HSE12 gives the (100) surface of MgPt5Al2 (I4/mmm) (6.0 Å film) a work function of 4.86 eV.